Calculated properties

compound & symmetry & case & functional & remark & formation energy [eV] \\
\hline
monoclinic Fe1 Pt1 & C2/m & neutral Pt vacancy (V$_{Pt}$), 32-atom cell, Fe-rich & PBE & - & 1.76 \\
trigonal S3 Se1 Zr2 & P3m1 & neutral Se vacancy (V$_{Se}$), 24-atom cell, from the pure elements & LDA & doubtful: it includes the strain energy of another functional's geometry & 3.29 \\
BeCd3S2Se2 & P3m1 & neutral S vacancy (next to 4 Cd), 32-atom cell, from the pure elements & r²SCAN & - & 3.00 \\
orthorhombic Ge1 O8 Si3 & Cmmm & neutral Ge antisite on the Si site (Ge$_{Si}$) (site 1 of 2), 48-atom cell, from the pure elements & SevenNet-0+D3(BJ) (machine-learned potential) & - & 3.26 \\
hexagonal Ga1 Ti2 & P6$_{3}$/mmc & neutral Ti vacancy (V$_{Ti}$) (11-fold site), 36-atom cell, Ti-rich & MACE-MPA-0 (machine-learned potential) & - & 1.70 \\
rhombohedral Pb4 S3 Se1 & R-3m & neutral Se vacancy (V$_{Se}$), 32-atom cell, from the pure elements & PET-OMat-S (machine-learned potential) & - & 2.29 \\
monoclinic Al1 As1 In3 P3 & Pm & neutral P antisite on the As site (P$_{As}$), 32-atom cell, from the pure elements & PBE & - & -0.08 \\
hexagonal F1 H4 P1 & P6$_{3}$mc & neutral F vacancy (V$_{F}$), 36-atom cell, from the pure elements & PBEsol & - & 5.46 \\
rhombohedral C1 Hf2 N1 & R-3m & neutral N vacancy (V$_{N}$), 28-atom cell, from the pure elements & MACE-MPA-0 (machine-learned potential) & - & 3.60 \\
BiSeI & Pnma & neutral I-on-Se antisite, 24-atom cell, from the pure elements & r2SCAN+D4 & doubtful: it includes the strain energy of another functional's geometry & 1.10 \\
trigonal N2 Nb1 Zr1 & P-3m1 & neutral N vacancy (V$_{N}$) (next to 6 Zr), 32-atom cell, from the pure elements & PET-MAD-S 1.6 (machine-learned potential) & - & 3.69 \\
HfZrTiN3 & P3m1 & neutral Zr vacancy, 24-atom cell, from the pure elements & PBE & - & 2.48 \\
rhombohedral Al8 As5 P3 & R3m & neutral Al vacancy (V$_{Al}$) (site 3 of 8), 48-atom cell, from the pure elements & PET-OMat-S (machine-learned potential) & - & 4.88 \\
monoclinic MgSiO$_{3}$ (magnesium metasilicate) & C2/m & neutral interstitial F atom (F$_{i}$), 30-atom cell, from the pure elements & SevenNet-0+D3(BJ) (machine-learned potential) & - & 1.37 \\
rhombohedral Al1 Ga1 P1 Sb1 & R3m & neutral P vacancy (V$_{P}$), 28-atom cell, from the pure elements & PET-OMAD-S (machine-learned potential) & - & 2.58 \\
trigonal In2 Mo1 O6 & P-31m & neutral O vacancy (V$_{O}$), 27-atom cell, from the pure elements & PBE & doubtful: it includes the strain energy of another functional's geometry & 2.49 \\
PbSb2O6-type strontium metaantimonate & - & neutral interstitial Sr (Sr$_{i}$), 27-atom cell, from the pure elements & PW91 & doubtful: it includes the strain energy of another functional's geometry & -0.34 \\
Rh2P & Fm-3m & neutral Rh-on-P antisite, 24-atom cell, Rh-rich & PET-OMat-S (machine-learned potential) & - & 2.45 \\
rhombohedral Cr1 Na1 Se2 & R-3m & neutral Cr vacancy (V$_{Cr}$), 28-atom cell, from the pure elements & LDA & doubtful: it includes the strain energy of another functional's geometry & 2.69 \\
rhombohedral C1 N1 Nb2 & R-3m & neutral N vacancy (V$_{N}$), 28-atom cell, from the pure elements & PBE & doubtful: it includes the strain energy of another functional's geometry & 1.15 \\
MgZn4O5 & R3m & neutral O vacancy (site 3 of 5), 30-atom cell, from the pure elements & SevenNet-l3i5 (machine-learned potential) & - & 4.51 \\
orthorhombic Au1 Co1 Si2 & Pmn2$_{1}$ & neutral Si antisite on the Au site (Si$_{Au}$), 32-atom cell, from the pure elements & PBEsol & - & 0.50 \\
trigonal Pt2 S3 Se3 Sn1 & P3m1 & neutral interstitial Sn (Sn$_{i}$), 36-atom cell, from the pure elements & MACE-MPA-0+D3(BJ) (machine-learned potential) & - & 0.45 \\
tetragonal Cd1 Te2 Zn1 & P-4m2 & neutral Cd vacancy (V$_{Cd}$), 32-atom cell, from the pure elements & r²SCAN & doubtful & 2.58 \\